| crystal | space group | method | result |
|---|---|---|---|
| gold nitride (Au3N) | Pm-3m | rev-vdW-DF2 | volume 20 Å³ per atom |
| As1 Ge2 P3 Zn2 | C2 | N12-SX | calculated band gap 2.0 eV |
| Fe-Li compound Fe5Li | P4/mmm | r2SCAN meta-GGA | density of states within about 0.2 eV of the Fermi level 0.586 states/eV per atom; spin polarisation near the Fermi level -53.87 %; largest spin moment on one atom 2.922 μB |
| Mg3 Pb3 Se5 Te1 | P3m1 | HSE06 hybrid DFT | calculated smallest direct gap 1.919 eV; hole mass (harmonic mean over directions) 0.935 m_e |